*HCOOH → *CHOH + *O on CO*-precovered Ir(111), 3.9 CO* nm⁻², 1.03 nm² surface supercell; rev-vdW-DF2; TS O···C distance (bond cleavage): 2.04 angstrom; ν$_{imag}$ of the transition state (magnitude, slab frozen): 322 cm^-1; transition-state net Bader charge of the adsorbate: -0.53 e; ZPE correction to the forward barrier: -0.04 eV